First-principles data

compound; system; functional; remark; insertion energy relative to an isolated Li atom [eV]
Li interstitial in a-SnO2; q = +1, midgap Fermi level, mean over the most stable site in each supercell; HSE06 on r²SCAN geometries; "not checked against measurements; a learned potential made the glass"; -6.21